{"compound": "ordered In0.25Al0.75P", "space_group": "P-43m", "system": "B_i, alloy with ordered site occupancies", "method": "r2SCAN", "remark": "the spin is unsure; a lower state may be missing", "unpaired-electron count n_unp at a net charge of +3": 0.0, "unpaired-electron count n_unp at a net charge of +2": 1, "unpaired-electron count n_unp at a net charge of +1": 0.0, "unpaired-electron count n_unp at a net charge of 0": 1, "unpaired-electron count n_unp at a net charge of -1": 0.0, "B local moment for q = +2 (PAW sphere) [μ_B]": 0.30}
{"compound": "ordered Mg0.75Cd0.25Te", "space_group": "P-43m", "system": "In_Cd, alloy with ordered site occupancies", "method": "r²SCAN+rVV10", "unpaired-electron count n_unp at a net charge of +1": 0.0, "unpaired-electron count n_unp at a net charge of 0": 1, "unpaired-electron count n_unp at a net charge of -1": 0.0}
{"compound": "cubic Al8SbAs7", "space_group": "F-43m", "system": "Bi-on-Al substitution, ordered alloy, 16e site, 4 As neighbours at a mean 2.48 Å", "method": "r2SCAN", "unpaired-electron count n_unp at a net charge of +2": 0.0, "unpaired-electron count n_unp at a net charge of +1": 1, "unpaired-electron count n_unp at a net charge of 0": 0.0, "Bi local moment for q = +1 (PAW sphere) [μ_B]": -0.01}
{"compound": "ordered Mg0.125Zn0.875Se", "space_group": "F-43m", "system": "Sb_Se, ordered alloy, 16e, Zn×4 at 2.47 Å on average", "method": "r2SCAN", "remark": "the spin is unsure", "unpaired-electron count n_unp at a net charge of +1": 2, "unpaired-electron count n_unp at a net charge of 0": 1, "unpaired-electron count n_unp at a net charge of -1": 0.0, "Sb local moment for q = +1 (PAW sphere) [μ_B]": 0.44}
{"compound": "ordered Mg0.5Zn0.5Se", "space_group": "P-4m2", "system": "Ag_Mg, alloy with ordered site occupancies", "method": "r²SCAN+rVV10", "unpaired-electron count n_unp at a net charge of 0": 1, "unpaired-electron count n_unp at a net charge of -1": 0.0}
{"compound": "sapphire (Al2O3)", "system": "C_O", "method": "r2SCAN", "remark": "the spin is unsure", "unpaired-electron count n_unp at a net charge of +6": 0.0, "unpaired-electron count n_unp at a net charge of +5": 1}
{"compound": "cubic Sc2O3", "space_group": "Ia-3", "system": "Mn_Sc, 8a site, CN = 6 (O), d_avg = 2.12 Å", "method": "r2SCAN", "unpaired-electron count n_unp at a net charge of +1": 3, "unpaired-electron count n_unp at a net charge of 0": 4, "unpaired-electron count n_unp at a net charge of -1": 5, "Mn local moment for q = +1 (PAW sphere) [μ_B]": 2.90, "Mn local moment for q = 0 (PAW sphere) [μ_B]": 3.73, "Mn local moment for q = -1 (PAW sphere) [μ_B]": 4.49}
{"compound": "ordered Hf0.5Zr0.5O2", "space_group": "P21", "system": "Ag_Hf, alloy with ordered site occupancies", "method": "r2SCAN", "remark": "the spin is unsure", "unpaired-electron count n_unp at a net charge of +1": 0.0, "unpaired-electron count n_unp at a net charge of 0": 1, "unpaired-electron count n_unp at a net charge of -1": 0.0, "unpaired-electron count n_unp at a net charge of -2": 1, "unpaired-electron count n_unp at a net charge of -3": 0.0, "Ag local moment for q = 0 (PAW sphere) [μ_B]": 0.23}
{"compound": "GaAl7N8", "space_group": "Cm", "system": "Pd on Ga's site, an ordered alloy", "method": "r2SCAN", "remark": "the spin is unsure", "unpaired-electron count n_unp at a net charge of +2": 1, "unpaired-electron count n_unp at a net charge of +1": 2, "unpaired-electron count n_unp at a net charge of 0": 3, "unpaired-electron count n_unp at a net charge of -1": 2, "unpaired-electron count n_unp at a net charge of -2": 1, "unpaired-electron count n_unp at a net charge of -3": 0.0}